Computed values

Within PET-OMat-S+D3(BJ) (machine-learned potential), trigonal InBPSb (space group P3m1) is found to have a formation energy per atom of 0.15 eV atom⁻¹.
Within LAK, an orthorhombic AlSc2N3(001) slab (space group Cmcm) (film 4.3 angstroms in thickness) (remark: doubtful: it includes the strain energy of another functional's geometry) is found to have a surface formation energy of 0.99 J m-2.